Computed values

Mo3AlC2 in P63/mmc | LDA (VWN) | DOS near EF (about ±0.4 eV): 0.732 states/eV per atom
InAgO in P-42m | r²SCAN | DOS near EF (about ±0.4 eV): 0.184 states/eV per atom
Ti2V4TaNbSi8 in Amm2 | LDA | DOS near EF (about ±0.4 eV): 0.624 states/eV per atom
V2Sn3S8Se2 in P3m1, +3% equibiaxial strain in (0001) | GGA-PBEsol | DOS near EF (about ±0.4 eV): 0.455 states/eV per atom | spin polarization near EF: 76.49 % | largest local magnetic moment (spin contribution): 1.321 μ_B
Hf5CuSn3 in P6_3/mcm | vdW-DF-cx | DOS near EF (about ±0.4 eV): 0.706 states/eV per atom
Mo9PtNiCu in P4mm | LDA | DOS near EF (about ±0.4 eV): 0.765 states/eV per atom
NbMnB4 in Pmmm, under uniaxial strain of +3% in the [010] direction, other dimensions fixed | GGA-PBEsol | DOS near EF (about ±0.4 eV): 0.418 states/eV per atom | largest local magnetic moment (spin contribution): 2.157 μ_B | strain-induced change in total energy: 9.645 meV atom⁻¹ | σ (uniaxial, tension positive): 11.47 GPa
VNbO4 in Pmma, ISPIN = 1 | GGA-PBEsol (remark: doubtful: the average over energy may be far from the value at the Fermi level itself, and can even change the other way) | DOS near EF (about ±0.4 eV): 0.459 states/eV per atom
PbGe7 in Pmm2 | GGA-PBE | DOS near EF (about ±0.4 eV): 0.116 states/eV per atom | arithmetic mean of the Voigt and Reuss shear moduli: 32.17 GPa | VRH-averaged elastic modulus E: 79.32 GPa
CdSnZnO3 in P4mm | MS2 | DOS near EF (about ±0.4 eV): 0.112 states/eV per atom
Pb2CGe in P3m1, at p = 2 GPa | LDA | DOS near EF (about ±0.4 eV): 0.376 states/eV per atom
WNb2SnS8 in C2/m, with the lattice vectors of WTi2SnS8 | GGA-PBE | DOS near EF (about ±0.4 eV): 0.397 states/eV per atom
SnGeSe4 in P-3m1, +1.5% shear strain between [0001] and [1-100] | PBE+D3 | DOS near EF (about ±0.4 eV): 0.282 states/eV per atom | strain-induced change in total energy: -0.526 meV atom⁻¹ | shear stress: -0.160 GPa
Ta5Ge3 in I4/mcm | AM05 | DOS near EF (about ±0.4 eV): 0.390 states/eV per atom
ordered NiSi0.125Ge0.875 in Pm, +1.6% equibiaxial strain in (001) | GGA-PBEsol (remark: doubtful: the average over energy may be far from the value at the Fermi level itself, and can even change the other way) | DOS near EF (about ±0.4 eV): 0.295 states/eV per atom
Ba3Ru2O7 in I4/mmm, -1% uniaxial strain along [001] | GGA-PBEsol (remark: doubtful) | DOS near EF (about ±0.4 eV): 0.534 states/eV per atom | largest local magnetic moment (spin contribution): 1.009 μ_B
TaTi3Zn2Si2 in Cmcm | optB88-vdW | DOS near EF (about ±0.4 eV): 0.579 states/eV per atom
Mn2CoNi in Pmmm, +0.75% biaxial strain in the (100) plane | GGA-PBE | DOS near EF (about ±0.4 eV): 1.261 states/eV per atom | largest local magnetic moment (spin contribution): 2.620 μ_B | strain-induced change in total energy: -0.631 meV atom⁻¹ | half-trace of the in-plane stress tensor (compression negative): 1.341 GPa
Mg4Ir10CoNiB4 in P4/m, -3.6% equibiaxial strain in (001) | LDA | DOS near EF (about ±0.4 eV): 0.656 states/eV per atom | spin polarization near EF: -8.73 % | largest local magnetic moment (spin contribution): 1.392 μ_B
TaMo3S5Te3 in Pm, +0.8% uniaxial strain along [100] | r2SCAN+D3(BJ) | DOS near EF (about ±0.4 eV): 0.285 states/eV per atom
Si7C3Ge4 in R3m, -3% equibiaxial strain in (0001), other strain components zero | LDA | DOS near EF (about ±0.4 eV): 0.169 states/eV per atom
Ge8Si7C in Cm, at p = 2 GPa | GGA-PBE | DOS near EF (about ±0.4 eV): 0.074 states/eV per atom
ordered NiGe0.125Si0.875 in Pm, under uniaxial strain of +4.5% in the [100] direction, other dimensions fixed | GGA-PBE | DOS near EF (about ±0.4 eV): 0.306 states/eV per atom | σ (uniaxial, tension positive): 10.01 GPa
WHfS3Te in P-6m2 | PBE+D3(BJ) | DOS near EF (about ±0.4 eV): 0.305 states/eV per atom